Calculated properties

| compound | space group | system | functional | remark | result |
|---|---|---|---|---|---|
| amorphous mixed oxide of indium, gallium and zinc in the atomic proportions 1:3:6 | - | O atom (of those within 4 Å) whose 1s level changes most at an O vacancy (charge +2) | r2SCAN with a full core hole | such values missed their lab check; a learned potential made the glass; some sites aren't minima in HSE06; most sites include a lasting rearrangement of the glass | centroid of the O K-edge X-ray absorption spectrum from 528 to 548 eV, broadened by 1 eV, aligned to the experimental peak of ZnO and averaged over the 3 O sites coordinated by 1 Ga and 2 Zn 538.77 eV; centroid of the O K-edge X-ray absorption spectrum from 528 to 548 eV, broadened by 1 eV, aligned to the experimental peak of ZnO and averaged over the 6 O sites coordinated by 1 Ga and 3 Zn 538.55 eV; centre of gravity of the oxygen K-edge absorption spectrum over 528–548 eV, with 1 eV broadening and calibration to the measured peak of ZnO, averaged across the 4 sites with 1 In, 1 Ga and 1 Zn as bonded neighbours 538.50 eV; centre of gravity of the oxygen K-edge absorption spectrum over 528–548 eV, with 1 eV broadening and calibration to the measured peak of ZnO, averaged across the 7 sites with 1 In, 1 Ga and 2 Zn as bonded neighbours 538.52 eV; centroid of the O K-edge X-ray absorption spectrum from 528 to 548 eV, broadened by 1 eV, aligned to the experimental peak of ZnO and averaged over the 3 O sites coordinated by 1 In and 3 Zn 538.61 eV; centre of gravity of the oxygen K-edge absorption spectrum over 528–548 eV, with 1 eV broadening and calibration to the measured peak of ZnO, averaged across the 3 sites with 4 Zn as bonded neighbours 538.56 eV |
| Mg in place of one Co atom in the top plane of the Co/Si-terminated CoSi2(110) surface | - | Mg relaxes off the site | rev-vdW-DF2 | this method missed its lab check on pure metals | E_sub (Mg from Mg(s), Co to FM Co(s)) 0.52 eV; segregation energy relative to the equivalent site 3.8 Å below the surface (negative if this site is favored) -2.66 eV |
| a-In-Ga-O (cation ratio In:Ga = 1:5) | - | Ga atom (bonded to 5 O; to 4 O without the defect; 2.32 Å from the defect) at interstitial H (charge -1; as a hydroxyl; nearest metals Ga at 2.3 Å, Ga at 2.5 Å, Ga at 2.6 Å, Ga at 2.7 Å and Ga at 2.9 Å) | HSE06 on r2SCAN geometries | such values missed their lab check; a learned potential made the glass; metals trap two of the electrons, and in HSE06 such forms are almost never as stable as charge +1; includes a lasting rearrangement of the glass | nuclear quadrupole coupling constant C_Q of ⁷¹Ga 8.5 MHz |
| low-cristobalite SiO2 (101) facet terminated by single silanols at 4.9/nm² | - | Ta atom (in C8H23N4Ta; bonded to 4 N, and to O of the surface) of the adsorbed product of the step O-Ta(NMe2)4* + H → O-Ta(NMe2)3(NMeCH2)* + H2 (earlier: Ta(NMe2)5 binds at O-H and loses NMe2 as HNMe2), coverage 0.61 per nm² | HSE06 ΔSCF on r2SCAN+rVV10 geometries | its lab check passed, but had no case like this; its calibration, in a metal, may not carry over; the product may have lower forms; less sure for a transition metal in a compound | BE(Ta 4f7/2) relative to E_vac of the surface prior to adsorption (single-line experimental calibration) 29.58 eV |
| diamond cubic Si | - | complex of a zinc substitutional and a carbon substitutional, in its lowest form at each charge | DD-r2SCAN | the spin is unsure | acceptor ionization energy (0/-) 0.33 eV; pressure derivative of the (0/-1) level position above the valence-band maximum -7 meV/GPa; pressure coefficient of EC − ε(0/-1) -10 meV/GPa |
| Nb4N3 | I4/mmm | Cr migration by the interstitial mechanism | r2SCAN | - | net atomic charge of Cr from Bader analysis, lowest-energy state 0.16 e; magnetic moment of the chromium atom in the minimum-energy configuration 0 Bohr magnetons; ΔV_rel (ground state) 12.4 Å³; closest Cr-N contact in the lowest-energy structure 2.17 Å; closest Cr-Nb contact in the lowest-energy structure 2.23 Å |
| surface-hydroxylated m-HfO2(-111) (2.3 OH_t and 2.3 OH_br per nm²) | - | C atom (bonded to 3 H and N; one of 10 alike) of intact adsorbed Ta(NMe2)5, coverage 0.76 per nm² | HSE06 ΔSCF on r2SCAN+rVV10 geometries | not checked against measurements; at best metastable, as a reacted form is lower | C 1s binding energy shift with respect to C bonded to 3 H and N in gaseous pentakis(dimethylamido)tantalum -0.42 eV |
| Pca2₁ ZrO2 with 12.5% Ga on cation sites, compensated by vacancies on 3.12% of O sites | - | (111) film at +2% biaxial strain, one quasi-random Zr28Ga4O62 cell, uniform polarization reversal with oxygen crossing the cation planes, through Pbcm | HSE06 on r2SCAN+rVV10 geometries | not checked against measurements; the polar phase is strongly distorted; includes an atom's hop to another site | energy barrier for polarization reversal 160.4 meV per formula unit |
| AlH(CH3)2* + CuCl* → AlH(CH3)2Cl* + Cu* on Al/Cu-terminated θ-CuAl2(101) | - | - | rev-vdW-DF2 | further bonds break past the saddle | Cu-Cl bond length in the transition state (breaking bond) 3.10 Å; transition-state Al–Cl distance for the bond being formed 2.95 Å; ν‡ (magnitude of the imaginary frequency, fixed slab) 45 cm^-1; transition-state net Bader charge of the adsorbate -1.87 e; zero-point vibrational energy correction to the forward reaction barrier 0.00 eV |
| hydroxyl-terminated α-Al2O3(0001) at a bridging OH coverage of 15.3 nm⁻² | - | Al atom (in C2H6AlO; bonded to O and C, and to 2 O of the surface) of the adsorbed product of the step O-AlMe2* + H2O2 → O-AlMe(OMe)* + H2O (earlier: AlMe3 monomer binds at O-H and loses Me as CH4), coverage 0.73 per nm² | r2SCAN on r2SCAN+rVV10 geometries | the product may have lower forms | Q_Bader of Al (ground state) 2.42 e; QTAIM charge of Al in the presence of the core hole, including the hole's charge 2.75 e; core-hole-induced increase in the adsorbate's Bader electron count (overestimates CT) 0.27 |
| gaseous ZrCl3(dmae) | - | name: trichloro(2-dimethylaminoethoxo)zirconium | ωB97M-V//ωB97X-D3(BJ) | - | cation relaxation energy (E_rearranged − E_neutral geometry) -1.90 eV; energy change of the anion on relaxation from the neutral geometry -0.54 eV |
| gas-phase abstraction Rh(MeCp)(chd) + CH3 → Rh(cyclo[CH2CHCHCHCHCH])(MeCp) + CH4 | - | chd: 1,3-cyclohexadiene | ωB97X-D3(BJ) | - | molar activation entropy from infinitely separated reactants along the doublet reaction path at 1 bar and 298 K -132.8 J/(mol K); vibrational zero-point component of Δ‡H on the doublet PES referenced to the separated reactants -3.7 kJ mol⁻¹ |